Calculated properties

When a nanosheet of Hf₂ZrTi₂S₁₀ [C2/m] (2 ML) is calculated with rev-vdW-DF2 (remark: doubtful), the electron band mass is 0.54 m₀. We ran DFT-LDA on a manganese atom occupying a vanadium lattice site (Mn_V) in tetragonal scheelite BiVO₄ (site fraction 1/4) and found that its total spin moment per cell is 2 Bohr magnetons and its maximum spin magnetic moment on a single atom is 1.676 Bohr magnetons. We ran GGA-PBEsol on Pb₄SnSSe₄ [I4/m] and found that its G_Hill is 31.01 GPa, its polycrystalline Young's modulus (Hill) is 78.42 GPa, its C11 is 125.0 GPa, its C12 is 29.08 GPa, its C13 is 12.04 GPa and its C33 is 142.7 GPa. When a neutral magnesium-on-gold antisite defect (Mg_Au) (next to 6 Au and 8 Mg) in Mg₄Au₃Ge [P4/mmm] (calculated in a cell of 32 atoms) is calculated with r²SCAN, the density of electronic states g(E) within roughly 0.4 eV on either side of the Fermi level is 0.266 states/eV per atom. We ran r²SCAN+D3(BJ)+SOC on a bromine atom occupying a selenium lattice site (Br_Se) in ordered YTe₀.₅Se₀.₅ [R3m] (site fraction 1/7) (remark: doubtful) and found that its density of electronic states g(E) within roughly 0.4 eV on either side of the Fermi level is 0.452 states/eV per atom. We ran N12 on Co₄NiAg₃ [Cmmm] and found that its density of electronic states g(E) within roughly 0.4 eV on either side of the Fermi level is 1.302 states/eV per atom, its spin polarisation in the vicinity of the Fermi level is -76.22 % and its maximum spin magnetic moment on a single atom is 1.653 Bohr magnetons. We ran PET-OMat-S (machine-learned potential) on VPd₂Au₂ [I4/mmm] and found that its formation energy per atom is -0.17 eV/atom. When NbPd [C2/m] is calculated with GGA-PBEsol, the transverse sound velocity vt of the polycrystalline aggregate is 2.269 km/s and the Debye characteristic temperature from elastic data is 302.4 K. We ran r²SCAN+rVV10 on a neutral tin-site vacancy (V_Sn) (next to 3 S and 3 Se) in TiSnSSe₃ [P3m1] (36-atom cell, chemical potentials of the pure elements) (remark: doubtful: it includes the strain energy of another functional's geometry) and found that its formation energy is 2.28 eV. When Sc₆PtSe₂ [P6̄2m] is calculated with SevenNet-0 (machine-learned potential), the atomic volume is 20.2 A^3/atom. When a tantalum atom occupying a vanadium lattice site (Ta_V) in Rb₂VCl₅Br [I4mm] (site fraction 1/4) is calculated with GGA-PBEsol, the energy of substitution is -1.64 eV. When a lithium atom occupying a zinc lattice site (Li_Zn) (site 2 of 2) in CaZn [P6₃/mmc] (site fraction 1/16) is calculated with MACE-MPA-0 (machine-learned potential), the energy of substitution is 0.63 eV. We ran GGA-PBEsol on Ti₅Co₆Ni [Immm] and found that its softest optical mode frequency at q = 0 (negative if unstable) is 115.0 cm^-1. When VSnPtSe₆ [Cm] is calculated with r²SCAN, the density of electronic states g(E) within roughly 0.2 eV on either side of the Fermi level is 0.400 states/eV per atom, the spin polarisation in the vicinity of the Fermi level is 54.77 % and the maximum spin magnetic moment on a single atom is 1.592 Bohr magnetons. We ran r²SCAN on a lanthanum atom occupying a strontium lattice site (La_Sr) in Sr₂CuO₃ [Immm] (site fraction 1/10) and found that its lattice parameter along the a axis is 3.492 Å, its unit-cell parameter b is 3.944 Å, its unit cell dimension c is 12.66 Å, its average distance from the impurity site to the 7 nearest atoms is 2.521 Å and its ΔV/V (per-atom volumes) is 0.452 %. We ran HSE on the (100) surface plane of YTaO₄ [Pmn2₁] (film thickness 7.1 Å) and found that its surface energy σ is 0.83 J/m². When the (001) surface plane of HfTa₅W₆ [Immm] (film thickness 6.8 Å) is calculated with r²SCAN+SOC, the density of electronic states g(E) within roughly 0.2 eV on either side of the Fermi level is 1.016 states/eV per atom. When a neutral copper-on-lanthanum antisite defect (Cu_La) in La₂PdCu₃As₄ [P4̄m2] (calculated in a cell of 30 atoms) is calculated with HSE, the density of electronic states g(E) within roughly 0.4 eV on either side of the Fermi level is 0.283 states/eV per atom. When VNi4Al [C2/m] is calculated with HSE, the density of electronic states g(E) within roughly 0.4 eV on either side of the Fermi level is 0.504 states/eV per atom. When Se substituting for P in ZnSnPSb [I212121] (1 in 8) is calculated with r²SCAN+D3(BJ), the calculated electronic gap between occupied and empty levels is 0.000 eV. We ran r²SCAN+SOC on the (0001) surface plane of TaIr₃ [R3̄m] (film thickness 11.1 Å) and found that its density of electronic states g(E) within roughly 0.2 eV on either side of the Fermi level is 0.686 states/eV per atom. When the (0001) surface plane of Mg₃Hf₃Zr [P6₃/m] (film thickness 12.3 Å) is calculated with r²SCAN, the density of electronic states g(E) within roughly 0.2 eV on either side of the Fermi level is 0.901 states/eV per atom. When the (100) surface of La2AlSi [P21/m] (5.8 Å film) is calculated with DFT-LDA, the vacuum work function is 3.43 eV. When ZrPd4Zn5 [P4/mmm] is calculated with GGA-PBEsol, the atomic volume is 14.5 A^3/atom.